Calculated properties

| Crystal | Space group | Case | Functional | Remark | Result |
|---|---|---|---|---|---|
| RhGaSb | #216 | Rh_Sb^{0} center, 24-atom supercell | WC | - | density of states within about 0.4 eV of the Fermi level 0.479 states/eV per atom |
| Ta2Ru5As | #55 | Ti_Ta center, site fraction 1/8 | DFT-HSE06 | - | density of states within about 0.4 eV of the Fermi level 0.255 states/eV per atom |
| Hg3Zn5SSe7 | #6 | S_i^{0} center, 32-atom supercell, referenced to the pure elements | PET-MAD-S 1.6 (machine-learned potential) | - | formation energy 1.5 eV |
| CaScAu4Al2 | #166 | Ga_Al center, site fraction 1/8 | SOGGA | doubtful: it includes the strain energy of another functional's geometry | substitution energy 0.3 eV |
| Y2Pd2In | - | (100) film, about 8 Å thick, with Pt for the outermost Pd | DFT-PBEsol | - | mean distance to the nearest neighbour 2.830 Å; height between the outermost atoms 6.199 Å; distance from a replaced site to the nearest atom of the rest of the film 2.822 Å |
| TiAlNb2C4(010) | #12 | film thickness 7.7 Å | HSE12s | - | work function 4.3 eV |
| CdHg6SeTe4S2 | #8 | - | DFT-PBEsol | - | bulk modulus 47 GPa |
| Mg2BiN | #166 | Bi_i^{0} center, 28-atom supercell, referenced to the pure elements | WC | doubtful: it includes the strain energy of another functional's geometry | formation energy 5.8 eV |
| Pt | I4/mmm | Y substituting for Pt, 1 in 36 | DFT-HSE06 | - | density of states within about 0.4 eV of the Fermi level 1.064 states/eV per atom |
| PdInF6 | C2/m | - | rev-vdW-DF2 | doubtful: a missing or small moment may come from starting with too little spin, or none | density of states within about 0.4 eV of the Fermi level 0.409 states/eV per atom |
| In5Ga3Se7S | #1 | Se_i^{0} center, 32-atom supercell, referenced to the pure elements | HSE06+D3(BJ) | doubtful: it includes the strain energy of another functional's geometry | formation energy 1.8 eV |
| Mo2GaC MAX phase | #194 | Se_C center, site fraction 1/8 | vdW-DF2 | - | density of states within about 0.4 eV of the Fermi level 0.646 states/eV per atom |